First-principles data

Formula, Space group, System, Theory, Density of states within about 0.4 eV of the Fermi energy [states/eV per atom]
triclinic AlGa₃La₃, "P-1, No. 2", "neutral La-site vacancy (next to 2 Al, 6 Ga and 4 La), 28-atom supercell", GGA-PBEsol, 0.648